Relaxed structures from a DFT study of an O vacancy holding one H in amorphous In2O3 (in cells of 150 atoms)

They can include metastable forms and reference structures, such as a clean host or a free molecule. Learned potentials proposed many of the starting structures, and made any amorphous part.

A periodic cell (HIn60O89, charge -1), relaxed in HSE06:
150
Lattice="12.582 0 0 0 12.582 0 0 0 12.582" pbc="T T T"
O 5.877 0.737 0.119
O 2.467 12.238 0.127
In 10.088 5.953 0.221
In 3.682 7.948 0.16
In 9.443 2.336 0.316
In 6.394 5.407 0.317
In 9.709 9.485 0.278
In 4.515 11.313 0.304
O 0.29 9.525 0.415
O 7.77 8.793 0.622
In 11.128 0.264 0.784
O 4.326 5.858 0.784
O 12.226 6.206 0.815
O 6.193 3.437 0.939
O 9.171 11.452 0.932
O 10.596 3.9 0.991
O 1.707 4.538 1.128
O 4.762 9.472 1.405
H 8.106 1.803 1.536
In 4.855 1.978 1.699
O 2.407 1.858 1.781
O 2.417 7.863 1.824
O 6.671 6.33 2.146
O 12.458 12.177 2.161
O 4.289 12.388 2.158
O 9.715 6.198 2.311
In 6.566 8.49 2.297
O 10.42 9.456 2.338
In 1.106 6.329 2.361
In 2.078 12.518 2.403
In 12.573 9.924 2.521
In 2.074 3.521 2.97
In 10.679 4.344 3.033
In 4.693 5.768 2.955
O 1.942 10.526 2.992
In 9.1 10.952 3.079
O 9.817 0.297 3.24
O 7.047 10.405 3.218
O 6.284 1.276 3.312
O 4.239 3.286 3.276
O 0.15 4.637 3.296
In 3.43 9.085 3.264
In 8.399 1.82 3.37
O 12.574 7.886 3.41
O 8.715 3.838 3.485
In 10.443 7.661 3.618
O 5.004 7.813 3.598
O 2.742 5.584 3.674
In 7.937 5.74 3.749
In 5.592 11.897 3.771
O 8.232 7.9 3.981
In 11.759 0.44 4.207
O 11.332 2.526 4.264
O 1.392 0.438 4.439
O 5.98 4.967 4.462
O 12.15 10.817 4.458
O 3.996 10.899 4.701
In 5.693 2.752 4.799
O 10.617 5.804 4.85
O 1.748 3.27 5.098
O 2.306 8.775 5.173
O 9.101 10.68 5.176
In 1.7 10.966 5.238
O 7.886 1.828 5.379
In 12.143 4.111 5.433
In 7.386 9.353 5.359
In 0.502 7.699 5.542
In 2.603 5.026 5.703
O 11.094 8.346 5.72
O 6.546 11.452 5.735
O 4.573 1.297 5.872
O 8.14 5.483 6.038
O 0.723 5.718 5.977
O 10.676 0.057 6.122
In 2.376 1.584 6.089
In 10.965 10.432 6.208
In 8.416 12.515 6.324
O 5.832 8.143 6.396
In 6.036 5.714 6.452
In 9.759 6.801 6.548
In 4.59 11.64 6.644
In 8.497 3.464 6.712
O 3.971 6.071 6.668
O 6.215 3.517 6.791
In 3.6 8.15 6.814
O 2.536 12.242 6.846
O 8.529 8.453 6.914
O 10.757 3.637 6.974
O 0.379 10.699 6.997
In 11.089 1.578 7.549
O 0.626 1.696 7.48
O 1.374 7.81 7.536
O 3.792 10.007 7.649
O 8.913 1.556 7.718
O 3.219 2.806 7.734
In 5.146 2.062 7.936
O 8.308 11.347 8.101
In 6.972 8.256 8.194
In 1.099 12.33 8.364
O 5.181 12.545 8.418
O 6.341 6.221 8.487
O 10.381 6.491 8.48
O 10.864 9.651 8.52
In 0.372 9.306 8.556
O 0.526 4.772 8.728
O 8.742 4.154 8.82
O 11.517 12.501 8.94
In 1.776 3.172 9.146
In 11.024 4.572 9.091
O 3.505 7.692 9.051
In 1.618 6.487 9.319
O 6.033 9.659 9.406
In 6.731 11.723 9.438
In 9.895 11.306 9.496
O 6.37 2.052 9.599
O 10.821 2.461 9.633
In 3.811 9.67 9.65
In 8.551 2.152 9.659
O 1.572 10.65 9.664
In 10.199 8.081 9.831
O 3.14 4.99 9.854
In 4.766 6.239 9.854
O 8.094 7.635 9.912
In 7.791 5.484 10.022
O 0.028 7.842 10.011
O 1.502 1.109 10.059
O 8.406 0.101 10.501
In 12.031 1.138 10.641
O 5.932 4.791 10.882
O 9.153 9.918 10.855
O 11.161 5.055 11.139
O 1.435 3.549 11.208
In 6.987 8.912 11.289
O 5.344 7.593 11.427
In 5.964 2.67 11.54
O 8.141 2.934 11.498
O 2.145 6.854 11.595
O 3.336 9.891 11.635
O 6.264 10.964 11.603
O 11.873 11.842 11.633
In 1.221 10.889 11.736
O 10.596 7.866 11.928
O 8.213 5.834 12.023
In 3.01 4.763 12.054
In 0.223 7.661 12.078
In 2.093 1.709 12.2
O 3.914 2.742 12.155
In 7.652 12.304 12.425
In 12.481 4.118 12.531
O 12.539 1.88 12.564

A periodic cell (HIn60O89, charge +1), relaxed in r2SCAN:
150
Lattice="12.582 0 0 0 12.582 0 0 0 12.582" pbc="T T T"
O 5.798 0.892 0.017
O 12.252 1.879 0.073
In 6.217 5.713 0.126
O 2.41 12.259 0.134
In 10.101 6.114 0.176
In 3.655 7.989 0.155
In 9.764 9.57 0.222
In 4.521 11.328 0.294
O 0.213 9.56 0.389
In 8.437 3.477 0.641
O 7.853 8.693 0.618
O 6.335 3.543 0.696
O 4.204 5.849 0.787
O 12.187 6.278 0.824
O 10.468 3.987 0.869
O 9.205 11.438 0.935
In 10.896 0.367 0.986
O 8.931 1.466 1.051
O 1.592 4.534 1.105
O 4.792 9.472 1.404
In 4.881 1.988 1.636
O 2.33 1.873 1.783
O 2.391 7.898 1.817
O 6.638 6.32 2.062
O 12.458 12.21 2.146
O 4.304 12.435 2.134
O 9.646 6.245 2.257
In 6.588 8.487 2.297
O 10.44 9.429 2.321
In 1.09 6.345 2.354
In 2.063 12.521 2.398
In 12.573 9.945 2.517
O 8.531 3.793 2.874
In 10.653 4.367 2.908
In 4.677 5.753 2.939
In 2.066 3.542 2.958
O 1.952 10.537 2.99
In 9.098 10.87 3.081
O 9.958 0.172 3.186
O 6.459 1.289 3.153
O 4.309 3.31 3.159
O 7.035 10.405 3.23
In 8.635 1.752 3.33
O 0.109 4.62 3.279
In 3.457 9.098 3.264
O 12.574 7.888 3.409
In 10.438 7.666 3.586
O 5.014 7.789 3.613
O 2.72 5.559 3.683
In 7.939 5.741 3.676
In 5.618 11.961 3.758
O 8.208 7.909 3.979
In 11.804 0.421 4.233
O 11.075 2.537 4.156
O 6.018 4.958 4.413
O 1.391 0.46 4.456
O 12.168 10.791 4.484
In 5.817 2.75 4.712
O 10.487 5.731 4.741
O 4.021 10.923 4.689
O 1.686 3.269 5.081
O 2.321 8.791 5.158
O 9.093 10.696 5.198
O 7.95 1.913 5.298
In 1.729 10.971 5.251
In 12.055 4.122 5.358
In 7.357 9.376 5.364
In 0.5 7.733 5.521
O 11.055 8.317 5.695
O 6.56 11.52 5.729
O 4.623 1.319 5.777
In 2.531 5.03 5.751
O 0.633 5.734 5.949
O 8.127 5.465 5.976
O 10.681 0.092 6.119
In 2.405 1.611 6.072
In 10.954 10.427 6.233
In 6.025 5.749 6.401
O 5.805 8.182 6.409
In 8.409 12.534 6.357
In 9.701 6.815 6.492
In 4.611 11.655 6.646
O 3.95 6.062 6.692
O 6.239 3.536 6.772
In 8.487 3.471 6.75
In 3.595 8.164 6.804
O 8.501 8.484 6.947
O 2.564 12.286 6.864
O 10.744 3.648 6.959
O 0.4 10.736 7.005
O 0.646 1.743 7.529
O 1.387 7.823 7.511
In 11.089 1.597 7.565
O 3.755 10.037 7.64
O 8.886 1.566 7.745
O 3.236 2.824 7.721
In 5.178 2.068 7.87
In 6.936 8.337 8.236
O 8.258 11.38 8.157
O 6.343 6.269 8.439
O 10.277 6.494 8.443
In 1.104 12.352 8.382
O 5.175 12.578 8.436
In 0.374 9.328 8.543
O 10.852 9.704 8.464
O 0.532 4.777 8.668
O 8.746 4.135 8.85
O 11.521 12.525 8.95
In 1.722 3.127 9.117
In 11.039 4.619 9.057
O 3.494 7.726 9.074
In 1.59 6.498 9.28
O 5.992 9.709 9.498
In 9.885 11.351 9.524
In 6.729 11.818 9.549
O 6.419 2.057 9.589
O 10.813 2.511 9.644
In 3.744 9.746 9.646
In 8.607 2.175 9.731
O 1.534 10.669 9.722
In 4.726 6.226 9.77
In 10.171 8.121 9.758
O 3.094 4.96 9.862
In 7.795 5.546 9.932
O 8.064 7.625 9.997
O 12.566 7.846 9.955
O 1.439 1.066 10.146
O 8.482 0.19 10.582
In 11.941 1.143 10.691
O 5.934 4.79 10.761
O 9.102 9.915 10.795
O 11.185 5.216 11.07
O 1.303 3.491 11.203
In 6.993 9.025 11.338
In 5.698 2.725 11.376
H 8.227 2.817 11.416
O 5.445 7.479 11.516
O 2.126 6.892 11.557
O 3.383 9.904 11.655
O 6.364 11.095 11.706
O 11.614 11.9 11.726
In 1.058 11.003 11.763
O 10.594 7.939 11.856
In 2.855 4.818 12.035
In 0.211 7.691 12.035
O 8.251 5.408 12.067
O 3.812 2.829 12.228
In 1.968 1.73 12.258
In 12.34 4.121 12.495
In 7.715 0.008 12.563

A periodic cell (HIn60O89, charge +1), relaxed in HSE06:
150
Lattice="12.582 0 0 0 12.582 0 0 0 12.582" pbc="T T T"
O 5.836 0.906 0.018
O 12.228 1.885 0.048
In 6.236 5.709 0.142
O 2.403 12.255 0.128
In 10.124 6.109 0.178
In 3.656 7.993 0.163
In 9.723 9.559 0.226
In 4.519 11.317 0.288
O 0.257 9.569 0.394
In 8.471 3.473 0.626
O 7.823 8.706 0.61
O 6.373 3.543 0.695
O 4.224 5.843 0.792
O 12.203 6.293 0.803
O 10.489 3.998 0.886
O 9.204 11.44 0.93
In 10.897 0.372 0.98
O 8.939 1.46 1.037
O 1.582 4.535 1.105
O 4.778 9.48 1.408
In 4.923 1.976 1.635
O 2.236 1.863 1.789
O 2.409 7.881 1.833
O 6.644 6.341 2.067
O 4.306 12.438 2.112
O 12.434 12.214 2.155
O 9.666 6.242 2.261
In 1.082 6.347 2.345
In 6.579 8.503 2.297
O 10.431 9.434 2.321
In 2.053 12.521 2.406
In 12.562 9.954 2.518
O 8.556 3.789 2.872
In 10.667 4.363 2.919
In 4.686 5.79 2.936
In 2.069 3.536 2.953
O 1.94 10.544 2.995
In 9.107 10.882 3.082
O 9.935 0.192 3.201
O 6.45 1.27 3.17
O 4.305 3.252 3.154
O 7.05 10.405 3.222
In 8.594 1.75 3.311
O 0.118 4.641 3.288
In 3.437 9.104 3.266
O 12.571 7.895 3.411
O 2.736 5.543 3.643
In 10.44 7.665 3.589
O 5.005 7.813 3.596
In 7.941 5.739 3.668
In 5.616 11.933 3.741
O 8.213 7.9 3.983
In 11.796 0.436 4.232
O 11.135 2.554 4.17
O 6.011 4.956 4.397
O 1.379 0.457 4.47
O 12.167 10.802 4.482
In 5.789 2.739 4.716
O 4.015 10.944 4.685
O 10.486 5.737 4.751
O 1.726 3.28 5.091
O 2.316 8.805 5.172
O 9.097 10.69 5.195
O 7.953 1.918 5.287
In 1.715 10.985 5.256
In 12.059 4.137 5.366
In 7.376 9.368 5.369
In 0.496 7.748 5.529
In 2.529 5.07 5.694
O 11.058 8.321 5.697
O 6.559 11.517 5.711
O 4.603 1.335 5.805
O 0.64 5.748 5.936
O 8.12 5.458 5.974
O 10.673 0.092 6.119
In 2.393 1.613 6.099
In 10.96 10.431 6.216
In 8.404 12.537 6.345
In 6.021 5.726 6.399
O 5.814 8.186 6.407
In 9.701 6.81 6.494
O 3.952 6.08 6.634
In 4.608 11.672 6.639
In 8.484 3.472 6.74
O 6.227 3.529 6.755
In 3.605 8.175 6.805
O 8.494 8.461 6.948
O 2.55 12.278 6.872
O 10.746 3.644 6.958
O 0.385 10.725 7.013
O 0.629 1.726 7.538
O 1.384 7.828 7.52
In 11.077 1.594 7.563
O 3.793 10.04 7.649
O 8.874 1.575 7.728
O 3.225 2.758 7.792
In 5.178 2.074 7.882
O 8.271 11.383 8.137
In 6.933 8.3 8.227
O 5.241 0.003 8.407
O 6.319 6.253 8.442
O 10.298 6.493 8.436
In 1.084 12.346 8.385
O 10.853 9.681 8.488
In 0.365 9.319 8.552
O 0.534 4.771 8.698
O 8.737 4.143 8.846
O 11.498 12.519 8.954
In 1.708 3.118 9.135
In 11.035 4.614 9.059
O 3.503 7.721 9.063
In 1.594 6.496 9.285
O 6.011 9.682 9.489
In 9.875 11.331 9.504
In 6.742 11.769 9.528
O 6.401 2.13 9.594
O 10.799 2.503 9.627
In 3.752 9.728 9.64
In 8.585 2.175 9.708
O 1.51 10.667 9.728
In 4.727 6.239 9.802
In 10.164 8.105 9.764
O 3.097 4.989 9.894
In 7.782 5.532 9.942
O 8.062 7.605 9.989
O 0.007 7.835 9.967
O 1.408 1.06 10.155
O 8.455 0.184 10.548
In 11.921 1.144 10.681
O 5.936 4.807 10.787
O 9.092 9.914 10.794
O 11.177 5.186 11.075
O 1.328 3.483 11.218
In 6.983 9.018 11.327
In 5.696 2.737 11.394
H 8.262 2.81 11.404
O 5.446 7.48 11.53
O 2.139 6.907 11.583
O 3.424 9.901 11.635
O 6.356 11.097 11.693
O 11.617 11.918 11.735
In 1.034 11.031 11.757
O 10.59 7.947 11.86
In 0.224 7.714 12.037
In 2.86 4.82 12.057
O 8.268 5.41 12.074
In 1.962 1.727 12.27
O 3.82 2.818 12.265
In 7.728 0.004 12.531
In 12.346 4.115 12.487
